Simulation summary

HfO2: monoclinic HfO2 with 1 O and 1 H added, in charge state +1, structure 958f29; PBEsol; energy from the start: 0.28 eV
Si: silicon with 1 C, 1 O and 1 H added, in charge state −1, structure 300c53; r2SCAN; energy from the start: -0.81 eV
SiC: 4H-SiC with 2 N and 1 O added, and 1 C and 1 Si removed, in charge state −1, structure fff7bb; PBEsol; energy from the start: -4.20 eV
Ge: germanium with 2 O added and 1 Ge removed, in charge state −2, structure d24275; PBEsol; energy from the start: 0.01 eV
SiO2: α-quartz with 1 C and 3 N added, and 2 O removed, structure 58d383; PBEsol; energy from the start: -5.23 eV
ZrO2: monoclinic ZrO2 with 1 C and 1 Y added, and 1 Zr removed, in charge state −1, structure ac316b; PBEsol; energy from the start: -0.47 eV
Al2O3: the α-Al2O3(0001) surface with 1 C, 1 F, 1 O and 1 H added, structure 484248; PBEsol; energy from the start: -8.24 eV
TiN: the TiN(001) surface with 2 Al added and 1 N removed, structure 2fc3dc; PBEsol; energy from the start: -0.56 eV